Calculated properties

[TASK] In₃Se₄ [R3̄m]: density of electronic states g(E) within roughly 0.2 eV on either side of the Fermi level = 0.138 states/eV per atom
[PBEsol] Ag5PdAl [P1], at 4 GPa: density of electronic states g(E) within roughly 0.2 eV on either side of the Fermi level = 0.300 states/eV per atom
[PBEsol] Y₂FeO₄ [I4/mmm], at 6 GPa: density of electronic states g(E) within roughly 0.2 eV on either side of the Fermi level = 0.267 states/eV per atom, DOS spin polarization near EF = -66.50 %, highest spin moment of any atom = 2.232 μB
[PBEsol] NbCo2Fe [P4/mmm] (remark: not the ground state): density of electronic states g(E) within roughly 0.2 eV on either side of the Fermi level = 0.875 states/eV per atom, average Fermi velocity = 3.127 10⁵ m/s, DOS spin polarization near EF = -24.76 %, Voigt–Reuss–Hill shear modulus = 76.05 GPa, Hill-averaged Young's modulus = 203.9 GPa, C11 = 278.5 GPa
[MVS] Mn₂CoMg [F4̄3m], on the lattice of Mn2CoAl: density of electronic states g(E) within roughly 0.2 eV on either side of the Fermi level = 0.720 states/eV per atom, average Fermi velocity = 2.077 10⁵ m/s, DOS spin polarization near EF = -38.10 %, highest spin moment of any atom = 3.409 μB
[SOGGA] SrNiPdSi [P3̄m1]: density of electronic states g(E) within roughly 0.2 eV on either side of the Fermi level = 0.556 states/eV per atom, ΔE relative to R3m = -0.18 meV atom⁻¹
[r2SCAN] WRuNi₂ [I4/mmm]: density of electronic states g(E) within roughly 0.2 eV on either side of the Fermi level = 1.059 states/eV per atom, average Fermi velocity = 2.501 10⁵ m/s
[LDA] CuSnSb2 [I-42d], +0.75% biaxial strain in the (001) plane: density of electronic states g(E) within roughly 0.2 eV on either side of the Fermi level = 0.518 states/eV per atom